Calculated properties

trigonal AlGa$_{5}$As$_{6}$ in P3m1 by PBEsol -> unit-cell parameter a 4.010 angstrom, unit-cell parameter c 19.82 angstrom
rhombohedral AsP (11-20) in R3m, film 9.1 angstroms in thickness by PBEsol -> IP 4.98 eV
trigonal Sn$_{2}$ZrS$_{5}$Se in P3m1, As dopant on a S site (site 2 of 5), dopant: As, 5% by PBE+D3(BJ) (remark: doubtful: the moment doesn't fit the electron count, so bands are partly filled on this k-mesh) -> cell spin magnetic moment 0.800 μ_B, maximum local spin moment 0.244 μ_B
rhombohedral CrAl$_{3}$Cd$_{2}$S$_{8}$ in R-3m by r2SCAN+rVV10 -> bulk modulus 91 GPa
CdHgZn2S4 in P3m1, Mn substituting for Zn (site 2 of 2), 1 in 8 by PBEsol -> substitutional energy 0.67 eV
TaMoS4 in Pm by PBE -> D(E) averaged from about 0.2 eV below to about 0.2 eV above E$_{F}$ 0.434 states/eV per atom
4H-SnS$_{2}$, O dopant on a S site (site 2 of 2), 1 in every 16 substituted by PBE+D3(BJ) -> unit-cell parameter a 3.637 angstrom, unit-cell parameter c 11.64 angstrom, ⟨d⟩ from the doped site to its 3 NNs 2.205 angstrom, volumetric strain based on volume per atom -1.557 %
rhombohedral IrRu in R-3m by r2SCAN -> ΔE$_{f}$ -0.01 eV atom⁻¹
L10 PdNi (110), film 9.4 angstroms in thickness by r2SCAN -> net magnetization 0.63 μB/atom
trigonal SnSi$_{5}$C$_{6}$ in P3m1, N dopant on a C site (site 6 of 6), 1 in every 24 substituted by LDA -> unit-cell parameter a 3.142 angstrom, unit-cell parameter c 15.47 angstrom, ⟨d⟩ from the doped site to its 4 NNs 1.938 angstrom, volumetric strain based on volume per atom -0.339 %
Bi$_{6}$Te$_{6}$Se$_{2}$S, isolated sheet by PET-OMAD-S (machine-learned potential) (remark: doubtful: the cell and its end members may not have kept one structure) -> ΔE$_{mix}$ vs. isostructural 2D Bi$_{2}$Te$_{2}$Se and 2D Bi$_{2}$Te$_{2}$S 1.932 meV per atom
bcc V (110), film 4.2 angstroms in thickness by MACE-MPA-0 (machine-learned potential) -> γ$_{surf}$ 2.37 J/m² [experimental value: V (bcc, Im-3m): mean surface energy = 2.5 J/m²]